DFT results

With DFT-r2SCAN, we obtain for CaMn6As4 (space group P-6m2) a volume of 17.3 Å³/atom.